Calculated properties

We ran r2SCAN+rVV10 shifted to the HSE06 gap on rhombohedral K₃MgIn₃Br₈ (R3̄m) and found that its index of refraction at 589 nm for light polarized perpendicular to the c-axis is 1.93 and its c-axis refractive index at 589 nm is 1.99.